Calculated properties

DFT-PBEsol predicts that a Ge-on-Al substitution (GeAl) (next to 1 As and 3 P) in ordered AlP0.25As0.25Sb0.5 (R3m) (sublattice concentration 1/16) (remark: doubtful: the moment doesn't fit the electron count, so bands are partly filled on this k-mesh) has a net spin magnetisation per cell of 0.556 Bohr magnetons and a maximum local spin moment of 0.089 Bohr magnetons.
DFT-HSE06 gives neutral interstitial Ni (Ni_i) in Cu3Ni3S8 (R-3m) (28-atom supercell, referenced to the pure elements) (remark: doubtful: it includes the strain energy of another functional's geometry) a formation enthalpy of -0.01 eV.
r2SCAN+rVV10 gives a neutral missing Se atom (VSe) in Co3Se4O10Cl2 (C2/m) (cell size N_atoms = 38) a net spin magnetisation per cell of 20 Bohr magnetons and a maximum local spin moment of 2.828 Bohr magnetons.
DFT-HSE06 gives a neutral missing Ba atom (VBa) (20-fold site) in Sn2Pt7Ba3 (C2/m) (36-atom supercell, referenced to the pure elements) (remark: doubtful: it includes the strain energy of another functional's geometry) a formation enthalpy of 1.47 eV.
DFT (LDA) gives Mg substituting for In (next to 2 As and 2 P) in In5GaP4As2 (P-4m2) (1 in 10) (remark: doubtful: it includes the strain energy of another functional's geometry) a substitution energy E_sub of 0.03 eV.
DFT-PBEsol gives S substituting for O in GdBi2O4Cl (P4/mmm) (1 in 16) a cell length a of 3.918 Å, a unit-cell parameter c of 8.945 Å, an average of the 4 shortest interatomic distances from the doping site of 2.564 Å and a volumetric strain based on volume per atom of 3.451 %.
DFT-HSE06 gives a vanadium-on-Nb substitution in B-Nb2O5 (doped with 8.33% vanadium) a calculated widest gap in the density of states around E_F of 3.776 eV and a calculated energy separation between the highest filled and lowest empty states of 3.776 eV. Measurements on undoped Nb2O5 (amorphous) find a band gap of 3.4 eV.
DFT-PBEsol gives a Zn-on-Cu substitution (ZnCu) (site 1 of 2) in SnNiCu2O4 (P2/m) (sublattice concentration 1/8) (remark: doubtful: the moment doesn't fit the electron count, so bands are partly filled on this k-mesh) a net spin magnetisation per cell of 7.722 Bohr magnetons and a maximum local spin moment of 1.500 Bohr magnetons.
r2SCAN+D3(BJ)-ATM gives a (010) slab of YGe2NbO6 (Amm2) (film thickness 6.2 Å) a surface formation energy of 0.74 J/m^2.
HSE03 predicts that Fe substituting for In (site 1 of 2) in InBP2 (P3m1) (1 in 8) has an electronic DOS in a window of about ±0.4 eV centered on the Fermi energy of 0.111 states/eV per atom.
DFT-r2SCAN gives a (001) slab of W2Ta (C2/m) (film thickness 18.2 Å) an average nearest-neighbor distance ⟨d_NN⟩ of 2.730 Å, a film thickness (nucleus to nucleus) of 16.96 Å and a smallest interatomic separation of 2.682 Å.
DFT-PBEsol gives a neutral missing Ag atom (VAg) in AgPd2Ca3 (P4/mmm) (24-atom supercell, referenced to the pure elements) a formation enthalpy of 0.63 eV.